Computed values

| compound | space group | method | result | experiment |
|---|---|---|---|---|
| NaCaBN2 | I-4m2 | DFT (r2SCAN) | mass density 1.92 g cm⁻³; E_compound − E_competing phases 64 meV/atom; E_coh per atom 4.81 eV/atom | - |
| Ag2Ba2O5 | #33 | r2SCAN+U+rVV10 | mass density 5.98 g cm⁻³; E_compound − E_competing phases 58 meV/atom | - |
| AsTe3 | #166 | r2SCAN+rVV10 | mass density 6.66 g cm⁻³; E_compound − E_competing phases 97 meV/atom; E_coh per atom 2.53 eV/atom; N(EF) 0.52 per eV per atom | - |
| ZnCo2Zr2 | #71 | DFT (r2SCAN) | mass density 7.67 g cm⁻³; E_compound − E_competing phases 43 meV/atom; E_coh per atom 4.72 eV/atom; N(EF) 0.57 per eV per atom | - |
| ScTe2 | #71 | r2SCAN+rVV10 | mass density 6.15 g cm⁻³; E_compound − E_competing phases 56 meV/atom; E_coh per atom 4.22 eV/atom; N(EF) 0.28 per eV per atom | - |
| RuNiLaSrO6 | #7 | r2SCAN+rVV10 | mass density 6.70 g cm⁻³; E_compound − E_competing phases -25 meV/atom; E_coh per atom 5.87 eV/atom | - |
| GaMo2C MAX phase | - | DFT (r2SCAN) | mass density 8.58 g cm⁻³; E_compound − E_competing phases 46 meV/atom; E_coh per atom 5.55 eV/atom; N(EF) 0.54 per eV per atom | density 8.79 g/cm³ (theoretical density from lattice parameters) |
| V3AlO9 | #15 | DFT (r2SCAN) | mass density 2.84 g cm⁻³; E_compound − E_competing phases 7 meV/atom; E_coh per atom 5.97 eV/atom | - |
| GeSi2O6 | C2/c | DFT (r2SCAN) | mass density 2.97 g cm⁻³; E_compound − E_competing phases 42 meV/atom; E_coh per atom 5.94 eV/atom | - |
| Al4FeDy | #11 | DFT (r2SCAN) | mass density 5.22 g cm⁻³; E_compound − E_competing phases 96 meV/atom; N(EF) 0.32 per eV per atom | - |
| MoYB4 | #55 | DFT (r2SCAN) | mass density 5.96 g cm⁻³; E_compound − E_competing phases -41 meV/atom; E_coh per atom 6.43 eV/atom | - |
| Al2BaTe4 | #125 | DFT (r2SCAN) | mass density 4.62 g cm⁻³; E_compound − E_competing phases -71 meV/atom; E_coh per atom 3.70 eV/atom | - |
| YRb3F6 | #139 | DFT (r2SCAN) | mass density 3.25 g cm⁻³; E_compound − E_competing phases 113 meV/atom; E_coh per atom 4.62 eV/atom | - |
| InPd5As | #123 | r2SCAN+rVV10 | mass density 10.74 g cm⁻³; E_compound − E_competing phases -42 meV/atom; E_coh per atom 4.52 eV/atom; N(EF) 0.15 per eV per atom | - |
| MnNiF6 | #148 | r2SCAN+U | mass density 4.12 g cm⁻³; E_compound − E_competing phases -75 meV/atom | - |
| GaCo5Mn4 | #166 | DFT (r2SCAN) | mass density 8.30 g cm⁻³; E_coh per atom 4.10 eV/atom; N(EF) 0.70 per eV per atom | - |